Simulation summary

1. chalcopyrite silver aluminum disulfide (I-42d), (110)-oriented surface, 4.0 Å film: DFT-PBEsol ionization energy 6.3 eV
2. Ge2Si (Imma), (100) surface, 5.9 Å film, hydrogen-capped: DFT (LDA) ionization energy 4.4 eV
3. brookite titania (Pbca), (010)-oriented surface, 9.3 Å film: DFT-PBE ionization energy 7.9 eV; vs experimental value: TiO2 (phase not stated): ionisation energy 7.3 eV
4. rhombohedral ordered In0.4Ga0.2Al0.4As (R3m), (11-20)-oriented surface, 8.3 Å film: DFT-PBEsol ionization energy 5.1 eV
5. wurtzite magnesium telluride (P6_3mc), (11-20)-oriented surface, 20.5 Å film: DFT-PBEsol ionization energy 5.9 eV
6. ordered PtSe0.25S1.25Te0.5, 2D form: HSEsol (remark: doubtful) ionization energy 5.6 eV
7. In2GaAsSb2 (Imm2), (010) surface, 6.7 Å film: DFT-PBE ionization energy 4.4 eV
8. GePtS2Se2, Sb atom occupying a Se lattice site (Sb_{Se}) in a sheet, 1 in 12: DFT-HSE06 (remark: doubtful) ionization energy 6.2 eV
9. HP3-silicon(IV) sulfide, (110)-oriented surface, 11.4 Å film: DFT-PBE ionization energy 6.7 eV
10. chalcopyrite magnesium silicon arsenide, (110)-oriented surface, 6.3 Å film: DFT-r2SCAN ionization energy 5.3 eV
11. MgZnO2 (Cm), (010) surface, 4.9 Å film: DFT-PBEsol ionization energy 5.7 eV
12. orthorhombic ordered Sc0.8In0.2N (Immm), (010)-oriented surface, 4.6 Å film: rev-vdW-DF2 ionization energy 4.2 eV